Simulation summary

Crystal & Symmetry & Functional & Result \\
\hline
cubic V$_{6}$IrAs & Pm$\bar{3}$, No. 200 & r2SCAN & vanadium 3d density of states at the Fermi energy per eV per vanadium atom 1.14; iridium 5d density of states at the Fermi energy per eV per iridium atom 0.35; arsenic 4s density of states at the Fermi energy per eV per arsenic atom 0.031; arsenic 4p density of states at the Fermi energy per eV per arsenic atom 0.16 \\
rhombohedral Hf$_{6}$NS & R$\bar{3}$, No. 148 & r2SCAN & average interband ε₂ between 800 and 2500 nm 31 \\